{"compound": "transition state for the gas-phase ligand-exchange reaction NbI5 + BCl3 → NbClI4 + BCl2I", "system": "step 1 of 2 on the singlet surface", "method": "ωB97X-D3(BJ)", "r_Nb–I (bond cleaved in the reaction) [Å]": 2.76, "Nb–I Mayer BO (bond cleaved in the reaction)": 0.95, "r_B–Cl (bond cleaved in the reaction) [Å]": 1.83, "B–Cl Mayer BO (bond cleaved in the reaction)": 0.99, "distance between the Nb and Cl atoms that become bonded in the reaction [Å]": 2.79, "bond order (Mayer) of the Nb–Cl bond formed on going from reactants to products": 0.40}
{"compound": "gas-phase complex formed between NbI5 and HN(CH3)2 before protolysis releases HI and leaves Nb(N(CH3)2)I4", "system": "spin multiplicity 1", "method": "ωB97X-D3(BJ)", "r_Nb–I (bond cleaved in the reaction) [Å]": 2.69, "Nb–I Mayer BO (bond cleaved in the reaction)": 1.19, "r_H–N (bond cleaved in the reaction) [Å]": 1.02, "H–N Mayer BO (bond cleaved in the reaction)": 0.93, "distance between the Nb and N atoms that become bonded in the reaction [Å]": 2.44, "bond order (Mayer) of the Nb–N bond formed on going from reactants to products": 0.37}